First-principles data

Calculations on Y2InGaAl3N7 (No. 8) with optPBE-vdW (remark: doubtful: it includes the strain energy of another functional's geometry) yield an energy of mixing ΔE_mix (reference states: In3GaAl3N7 and Y3GaAl3N7, both in space group Cm) of -0.141 meV atom⁻¹.